fcc copper was studied in r2SCAN meta-GGA, where its electron-phonon mass enhancement parameter λ equals 0.126 and its electronic mean free path ℓ at room temperature equals 40.50 nm. Experimentally, it has an electron–phonon coupling constant of 0.08 (femtosecond pump-probe reflectivity).
AgAl₃ (C2/c, no. 15) was studied in DFT (PBEsol), where its electron-phonon mass enhancement parameter λ equals 0.467 and its electronic mean free path ℓ at room temperature equals 11.35 nm.
RuCoAl2 (Fm-3m) was studied in DFT (PBEsol), where its electron-phonon mass enhancement parameter λ equals 0.169 and its electronic mean free path ℓ at room temperature equals 20.99 nm.
MgYCu₂ (Fm-3m, no. 225) was studied in r2SCAN meta-GGA (remark: doubtful: two programs disagree under PBEsol), where its electron-phonon mass enhancement parameter λ equals 0.721.
Within DFT (PBEsol), TiW (Imma) (on the lattice of TiV) is found to have an electron-phonon mass enhancement parameter λ of 0.619 and an electronic mean free path ℓ at room temperature of 4.164 nm.
ordered YGa₁.₅Al₁.₅ (Pmmm, no. 47) was studied in r2SCAN meta-GGA, where its electron-phonon mass enhancement parameter λ equals 0.470 and its electronic mean free path ℓ at room temperature equals 9.137 nm.
ordered Hf₀.₂₅Ti₀.₇₅N (Pmm2, no. 25) was studied in DFT (PBEsol), where its electron-phonon mass enhancement parameter λ equals 0.383 and its electronic mean free path ℓ at room temperature equals 7.495 nm.
Within r2SCAN meta-GGA, Zr₃Ag (Pm-3n, no. 223) (fixed Zr₃Zn cell) is found to have an electron-phonon mass enhancement parameter λ of 0.888 and an electronic mean free path ℓ at room temperature of 2.176 nm.
Within r2SCAN meta-GGA, Y2PtCuAl4 (Amm2) (on the lattice of Sc2PtCuAl4) is found to have an electron-phonon mass enhancement parameter λ of 0.202 and an electronic mean free path ℓ at room temperature of 13.73 nm.
Ru5Ag3 (Amm2) (on the lattice of Ru5Rh3) was studied in r2SCAN meta-GGA, where its electron-phonon mass enhancement parameter λ equals 0.567 and its electronic mean free path ℓ at room temperature equals 2.463 nm.
Within r2SCAN meta-GGA, TaWAl (Fmm2) is found to have an electron-phonon mass enhancement parameter λ of 0.329 and an electronic mean free path ℓ at room temperature of 7.237 nm.
Within DFT (PBEsol), rock-salt titanium(III) nitride (shear strain of +1.2% between the [001] and [110] directions) is found to have an electron-phonon mass enhancement parameter λ of 0.671 and an electronic mean free path ℓ at room temperature of 4.366 nm.
Ta2Pd (Fmmm) was studied in r2SCAN meta-GGA, where its electron-phonon mass enhancement parameter λ equals 0.573 and its electronic mean free path ℓ at room temperature equals 5.115 nm.
Within DFT (PBEsol), AuPt₃ (Pmmm, no. 47) is found to have an electron-phonon mass enhancement parameter λ of 0.371 and an electronic mean free path ℓ at room temperature of 7.337 nm.
Within DFT (PBEsol), TiPd₂ (Immm, no. 71) is found to have an electron-phonon mass enhancement parameter λ of 0.254 and an electronic mean free path ℓ at room temperature of 9.715 nm.
NbW₄RuC₆ (P-6m2, no. 187) was studied in r2SCAN meta-GGA (remark: doubtful), where its electron-phonon mass enhancement parameter λ equals 0.540.
Within r2SCAN meta-GGA, BaZn₂Ge₂ (Fmmm, no. 69) is found to have an electron-phonon mass enhancement parameter λ of 0.366 and an electronic mean free path ℓ at room temperature of 9.400 nm.
Sc₃Ru₂Cu (Cmmm, no. 65) was studied in r2SCAN meta-GGA, where its electron-phonon mass enhancement parameter λ equals 0.167 and its electronic mean free path ℓ at room temperature equals 17.07 nm.
HfNb3N4 (Pmm2) was studied in r2SCAN meta-GGA, where its electron-phonon mass enhancement parameter λ equals 0.492 and its electronic mean free path ℓ at room temperature equals 4.166 nm.
ZrNbVN3 (Cm) was studied in r2SCAN meta-GGA, where its electron-phonon mass enhancement parameter λ equals 0.361 and its electronic mean free path ℓ at room temperature equals 3.748 nm.
Within DFT (PBEsol), Ti₂NbSn (Ama2, no. 40) (fixed Ti₂VSn cell) (remark: doubtful) is found to have an electron-phonon mass enhancement parameter λ of 1.303 and an electronic mean free path ℓ at room temperature of 0.923 nm.
Within r2SCAN meta-GGA, TaSi (Immm, no. 71) (remark: doubtful) is found to have an electron-phonon mass enhancement parameter λ of 0.121 and an electronic mean free path ℓ at room temperature of 23.81 nm.
HfW (P21/m) was studied in r2SCAN meta-GGA, where its electron-phonon mass enhancement parameter λ equals 0.767 and its electronic mean free path ℓ at room temperature equals 3.355 nm.
Within DFT (PBEsol), Li2RhIn (F-43m) (on the lattice of Li2AgIn) is found to have an electron-phonon mass enhancement parameter λ of 0.275 and an electronic mean free path ℓ at room temperature of 12.14 nm.
Within DFT (PBEsol), Ca₂PdRh (Fm-3m, no. 225) (fixed Ca₂PdAu cell) is found to have an electron-phonon mass enhancement parameter λ of 0.127 and an electronic mean free path ℓ at room temperature of 23.40 nm.
TiTaNb6 (Amm2) (on the lattice of TiTaW6) was studied in r2SCAN meta-GGA, where its electron-phonon mass enhancement parameter λ equals 1.389 and its electronic mean free path ℓ at room temperature equals 1.930 nm.
Zr4CO3 (P2/m) was studied in r2SCAN meta-GGA, where its electron-phonon mass enhancement parameter λ equals 0.462 and its electronic mean free path ℓ at room temperature equals 5.005 nm.
NbNiGe (F-43m, no. 216) was studied in r2SCAN meta-GGA (remark: doubtful: two programs disagree under PBEsol), where its electron-phonon mass enhancement parameter λ equals 1.335.
Within DFT (PBEsol), Nb₃Mo₃AgAl (Pmm2, no. 25) (remark: doubtful) is found to have an electron-phonon mass enhancement parameter λ of 1.171 and an electronic mean free path ℓ at room temperature of 1.241 nm.
Zn₃ScS₄ (Cmmm, no. 65) (fixed Mg₃ScS₄ cell) was studied in DFT (PBEsol), where its electron-phonon mass enhancement parameter λ equals 0.402 and its electronic mean free path ℓ at room temperature equals 6.099 nm.
Within r2SCAN meta-GGA, VW₃ (Immm, no. 71) is found to have an electron-phonon mass enhancement parameter λ of 0.175 and an electronic mean free path ℓ at room temperature of 24.22 nm.
NbSiAs (P4/nmm, no. 129) (-2% (110) biaxial strain) was studied in r2SCAN meta-GGA, where its electron-phonon mass enhancement parameter λ equals 0.176 and its electronic mean free path ℓ at room temperature equals 13.13 nm.